First-principles data

Ca4H6BrCl (space group C2/m) by RPA@r2SCAN -> formation energy -1.1 eV/atom
Ga2B3P5 (space group Cm) by GGA-PBEsol -> formation energy -0.3 eV/atom
ordered Hf0.5Ti1.5P (space group I4mm) by SevenNet-0 (machine-learned potential) -> formation energy -1.1 eV/atom
CePd2Al7In (space group Cm) by HSE (remark: doubtful: it includes the strain energy of another functional's geometry) -> formation energy -0.7 eV/atom
LaPt2Ge (space group Pnma) by PET-OMat-S (machine-learned potential) -> formation energy -1.0 eV/atom
SrIrZnSn (space group R3m) by MACE-MPA-0 (machine-learned potential) -> formation energy -0.4 eV/atom
ScTaCr4 (space group F-43m) by WC (remark: doubtful: it includes the strain energy of another functional's geometry) -> formation energy 0.0 eV/atom
ordered HgSe0.5Te0.5 (space group Pmn21) by r²SCAN -> formation energy -0.2 eV/atom
Mg2Au2Ag (space group P4/mbm) by SevenNet-0 (machine-learned potential) -> formation energy -0.5 eV/atom
ZrPd4Al3 (space group R-3m) by PET-OMat-S (machine-learned potential) -> formation energy -0.8 eV/atom
MnCo5Ga6 (space group Immm) by GGA-PBEsol -> formation energy -0.3 eV/atom
NaLi2AgIn2Ga2S8 (space group C2) by PBEsol+D3(BJ) (remark: doubtful: it includes the strain energy of another functional's geometry) -> formation energy -0.9 eV/atom